EtCpH adsorbed on Al/Ru-terminated RuAl(110), EtCpH: 1-ethylcyclopentadiene; rev-vdW-DF2; shortest bond from adsorbate C to surface Ru: 2.20 Å; longest C-C bond length within the adsorbate: 1.54 Å